Simulation summary

Within transition-state theory with Eckart tunneling on r²SCAN-D4//ωB97X-D3(BJ), the ZnCl + SiH3Cl abstraction channel of the gas-phase ZnCl2 + SiH3 reaction is found to have a common logarithm of the high-pressure limiting rate coefficient in cm³ molecule⁻¹ s⁻¹ at 100 °C of -12.4, a common logarithm of the high-pressure limiting rate coefficient in cm³ molecule⁻¹ s⁻¹ at 200 °C of -12.4, a common logarithm of the high-pressure limiting rate coefficient in cm³ molecule⁻¹ s⁻¹ at 300 °C of -12.3 and a common logarithm of the high-pressure limiting rate coefficient in cm³ molecule⁻¹ s⁻¹ at 400 °C of -12.2.
A vacancy of N in beta-Si3N4 [P63/m] (charge -1, on the N site with 3 Si at 1.73 to 1.74 Å, atom: N with 3 Si at 1.68 to 1.73 Å, 3.1 Å from the defect) was studied in r²SCAN ΔSCF (remark: such values missed their lab check), where its N 1s XPS chemical shift vs. the equivalent site in the defect-free crystal equals -1.08 eV, its ΔE_B(N 1s) relative to the perfect-crystal N site average equals -0.98 eV, its initial-state contribution to the N 1s core-level shift relative to the same site in the perfect crystal equals -1.02 eV and its final-state term of the N 1s CLS (referenced to the equivalent site in the defect-free bulk) equals -0.06 eV.
Within r2SCAN meta-GGA, the Mo_Cu-O_i pair in Cu (copper) [Fm-3m] (108-site supercell, 4.12 Å apart, sharing 1 host neighbour, O beside 6 Cu) (remark: not checked against measurements) is found to have an E_b (positive if bound) of 0.060 eV.
monoclinic ZrO2, space group P21/c, doped with scandium (6.25% of cation sites) and containing 1.56% compensating oxygen vacancies (clamped to the polar phase's (001) plane at 0% biaxial strain, in its own lowest orientation, one quasi-random Zr30Sc2O63 cell) was studied in DFT-LDA (remark: not checked against measurements), where its smallest of the three pseudocubic lattice parameters equals 5.015 angstrom, its intermediate edge length of the pseudocubic cell equals 5.201 angstrom and its largest pseudocubic lattice parameter equals 5.241 angstrom.
A Ga atom (neighbours O at 1.79, 1.87, 1.89 and 2.01 Å; nearest metal Zn at 2.77 Å; 2.5 Å from the defect) at an O vacancy (charge +2; the missing O was bonded to 3 Ga; nearest metals Ga at 2.5 Å, Ga at 2.7 Å, Ga at 3.3 Å, Zn at 3.3 Å and Zn at 3.4 Å) in amorphous In-Ga-Zn-O (In:Ga:Zn = 1:2:1) was studied in HSE06 on r²SCAN geometries (remark: such values missed their lab check; a learned potential made the glass; includes a lasting rearrangement of the glass; the sign means little, as η is near 1), where its nuclear quadrupole coupling constant C_Q of ⁷¹Ga equals -30.0 MHz and its electric field gradient asymmetry parameter equals 0.90.
Within HSE06 on r²SCAN+rVV10 geometries, N-substituted t-phase HfO2 (space group P42/nmc), 9.38% of anion sites N, 4.69% of O sites vacant for charge compensation (stress-free, Hf32O55N6 cell) (remark: not checked against measurements) is found to have a shift of the highest occupied level from its position in the polar Pca2_1 phase, using anion alignment of 0.11 eV and an anion-aligned conduction band edge, with the polar Pca21 phase's conduction band edge as zero of 0.14 eV.
Within ωB97M-V//ωB97X-D3(BJ), the gas-phase dissociative electron attachment e⁻ + Ge(CH2tBu)Cl3 → GeCl3⁻ + CH2tBu (remark: not checked against measurements) is found to have a 0 K thermochemical limit for the reaction of -0.59 eV.
Within PW6B95-D3(BJ)//ωB97X-D3(BJ), the gas-phase abstraction WOF4 + H → WOF3 + HF (remark: the same calculation in ωB97M-V missed its lab check on activation energies; strong spin-orbit coupling is left out) is found to have a doublet TS enthalpy relative to isolated reactants (T = 298 K) of 61.1 kJ/mol.
An O atom (bonded to 1 In, 1 Ga and 1 Zn at 1.80 to 2.10 Å) in a-InGaZnO4 (low density, 4.75 g/cc) (defect-free, quenched sample 2) was studied in r2SCAN meta-GGA (remark: such values missed their lab check; a learned potential made the glass), where its ¹⁷O quadrupolar coupling constant C_Q equals 3.44 MHz and its electric field gradient asymmetry parameter equals 0.89.
gaseous TaHCl3 (name: trichlorohydridotantalum) was studied in ωB97M-V without VV10//ωB97X-D3(BJ), where its dipole moment equals 0.72 D.
Within a collision-limit estimate on r²SCAN-D4//PBE0-D3(BJ) with Lindemann falloff, the gas-phase reaction Ta(CH3)3Cl2 → Ta(CH3)3Cl + Cl (remark: not checked against measurements) is found to have an upper-limit log10 k (k in s⁻¹) at 300 °C with 100 Pa of N2 as bath gas of -20.9.
an N-Si2Ga dangling bond near the polar Al0.25Ga0.75N/Si3N4 interfaces (1.5 Å into the amorphous Si3N4 from interface 1, the metal face, (0001), of Al0.25Ga0.75N against Si3N4, total charge +1, reaction: N-H + H on an anion → bare N + H2) was studied in r2SCAN meta-GGA (remark: one path at one site in one model; more than one step, with one saddle converged; only H's modes are counted; not checked against measurements), where its vibrational zero-point term in the forward activation barrier for ¹H equals -0.303 eV, its ZPE correction to the forward barrier (D) equals -0.214 eV, its zero-point vibrational energy correction to the reverse activation barrier, ordinary hydrogen (¹H) equals -0.110 eV, its ΔZPE‡_rev (D) equals -0.078 eV, its change in reaction energy due to zero-point energy, for hydrogen equals -0.193 eV and its zero-point energy contribution to ΔE of reaction, with deuterium equals -0.136 eV.
Within r²SCAN+rVV10, (001)-oriented o-HfO2 (Pca2_1) between two shorted LaNiO3(001) electrodes terminated by LaO planes (8 cation planes thick, cubic perovskite LaNiO3 strained to fit the film, abrupt single-domain model, polarization counted from cubic fluorite, at the interface that the polarization points toward) (remark: not checked against measurements; the electrode is strained by up to 6.6%; an electrode reconstructed) is found to have an areal density of contacts between hafnium in the film and oxygen in the electrode of 15.3 per nm², a shortest Hf(film)–O(electrode) distance of 2.11 angstrom, an average Hf–O contact length (Hf in the film, O in the electrode) of 2.12 angstrom, an areal density of contacts between oxygen in the film and lanthanum in the electrode of 15.3 per nm², a shortest O(film)–La(electrode) distance of 2.47 angstrom and an average O–La contact length (O in the film, La in the electrode) of 2.49 angstrom.
Within rev-vdW-DF2, MoO2(HBr)NBr on β-Mo2N(001) with both Mo and N atoms in the terminating layer is found to have a net QTAIM charge on the adsorbate of -1.80 e, a change in work function due to adsorption of one adsorbate per 1.08 nm² of 0.27 eV and a highest-frequency harmonic mode of the adsorbate of 2434 cm^-1.
Within DFT-LDA, the antipolar Pbca phase of Hf0.5Zr0.5O2 with 3.12% of the cations replaced by Al, another 3.12% by Ga and 1.56% of the O atoms removed for charge compensation (stress-free, one quasi-random Hf15Zr15AlGaO63 cell) (remark: not checked against measurements) is found to have a total energy difference with respect to the polar Pca2_1 polymorph of -5.4 meV per formula unit.
A surface Ti atom (bonded to 8 Si, and to C of the adsorbate; level with the adsorbate-free surface's top heavy atom) beside reacted octafluorocyclobutane (split into F (on Ti), C4F5 (on Ti) and 2 × F (on Si and Ti)) on bare C54-TiSi2(001) (coverage 0.64 per nm²) was studied in PBEsol ΔSCF on r²SCAN+rVV10 geometries (remark: its lab check passed, but had no case like this; the thin slab distorts; the surface is metastable, as it has a lower form; its calibration, in a metal, may not carry over; other products may be lower), where its E_B(Ti 2p3/2) (E_F = 0, calibrated to one experimental line) equals 453.86 eV.
A recoiling Si atom in Si [Fd-3m] (bonded to 4 Si, 144-atom cell at 0 K, kicked along [-1 -0.52 -0.09], 43° from pointing at a bonded neighbour, on a line that passes 1.2 Å from the Si atom 3.7 Å ahead) was studied in r²SCAN molecular dynamics (remark: not checked against measurements; may be too low, as the damage wasn't relaxed), where its TDE for any surviving defect equals 34.2 eV and its minimum recoil energy to create a vacancy–interstitial pair of either the recoiling atom or another atom equals 34.2 eV.
a free pair of neutral cobalt and lanthanum atoms (lowest electronic state found, classical scattering by the repulsive part of the potential, Co striking La at rest, by laboratory energy) was studied in scalar-relativistic r²SCAN (remark: not checked against measurements), where its −(1/N)(dE/dx)_n at E = 142 eV equals 235 eV Å², its −(1/N)(dE/dx)_n at E = 427 eV equals 472 eV Å², its −(1/N)(dE/dx)_n at E = 1424 eV equals 910 eV Å² and its −(1/N)(dE/dx)_n at E = 4273 eV equals 1460 eV Å².
one Ti atom replacing Hf in the TiN(111)/o-Hf0.5Zr0.5O2/TiN(111) structure with 5.6 added O per nm² (7.7 Å from the electrode's outer plane at interface 1, in the orthorhombic Hf0.5Zr0.5O2, at a site bonded to 7 O, 6.3×10¹³ per cm²) was studied in r2SCAN meta-GGA (remark: one site in one model), where its d(Ti–O), shortest bond of the Ti atom equals 2.03 angstrom.
Within one-shot HSE06 on r²SCAN+rVV10 orbitals and geometries, a free-standing Hf0.5Zr0.5O2 slab (parent phase: antipolar orthorhombic Pbca, orientation: (100), cation layers: 6) (indexed on a 10.0 × 5.2 × 5.1 Å cell, Hf and Zr in alternate planes, at +3% biaxial strain, bare) (remark: not checked against measurements; the k-mesh can miss a band edge) is found to have an average bulk-based EA of the two surfaces of 3.17 eV.
Within r2SCAN meta-GGA, a Ga atom (bonded to 4 O; 3.80 Å from the defect) at interstitial H (charge +1; as a hydroxyl; nearest metals In at 2.6 Å, In at 2.6 Å, In at 2.8 Å, In at 2.9 Å and In at 3.1 Å) in amorphous In-Ga-Zn-O (In:Ga:Zn = 3:1:1) (remark: such values missed their lab check; a learned potential made the glass; the sign means little, as η is near 1) is found to have a nuclear quadrupole coupling constant C_Q of ⁷¹Ga of -13.2 MHz and an electric field gradient asymmetry parameter of 0.92.
Within HSE06 hybrid DFT, In_ad on free-standing ML phosphorene (remark: such sites, shapes and spins missed their lab check) is found to have a net magnetic moment from spin at q = +1 of 0.0 μB, a nearest-neighbour In–P distance in charge state +1 of 2.92 angstrom, an In height above the top atomic layer in charge state +1 of 2.20 angstrom, an atomic charge of In by Bader partitioning, total charge +1 of 0.65 e, a net magnetic moment from spin at q = 0 of 1 μB and a nearest-neighbour In–P distance in charge state 0 of 2.89 angstrom.
Si–O bond cleavage in Si(CH3)3-OSi(CH3)3 via acid hydrolysis with H3O⁺ in water (3 further explicit waters, etchant at 1 mol/L, direct path with no adduct) was studied in LC-ωPBE-D3(BJ)/SMD//B3LYP-D4 (remark: this method missed its lab check; the change with temperature is unreliable; a structure keeps a stray imaginary mode; probably too high, as the hydronium must stay beside the bond), where its log10 k (Eyring, per bond, k in s⁻¹, 80 °C, 1 M etchant) equals -1.5 and its log10 k (Eyring, per bond, k in s⁻¹, 160 °C, 1 M etchant) equals -0.3.
An O atom (bonded to 1 In and 2 Ga; 3.44 Å from the defect) at an O vacancy holding one H (charge +1; as H on metal; the missing O was bonded to 1 In and 2 Ga; nearest metals Ga at 1.8 Å, In at 2.2 Å, Ga at 2.3 Å, Ga at 3.4 Å and Ga at 3.7 Å) in amorphous In-Ga oxide (In:Ga = 1:5) was studied in r2SCAN meta-GGA (remark: such values missed their lab check; a learned potential made the glass), where its ¹⁷O quadrupolar coupling constant C_Q equals 4.67 MHz and its electric field gradient asymmetry parameter equals 0.21.